α-cristobalite SiO2(101) with 4.9 single silanols per nm², band of the Hf-O stretch of OH bonded to Hf (mixed with the motion of the slab's own bonds; the highest in wavenumber of 3 such; one mode per cell) at the reacting site before the step Hf-O-H* + SiCl4 → Hf-O-SiCl3* + HCl (earlier: HfCl4 binds at O-H and loses Cl as HCl, then H2O replaces the grafted group's Cl with OH, releasing HCl (three times)), 1.6 nm² cell / r2SCAN+rVV10 (remark: less sure, as it couples to atoms that were held) / contribution of the assigned motion to the band 66 %